Compound  Symmetry  System  Method  Remark  Substitutional energy [eV]
Ge3Bi2Te6  Cm, #8  antimony at the tellurium position (site 4 of 6), 1 in 18  DFT (LDA)  doubtful: it includes the strain energy of another functional's geometry  0.28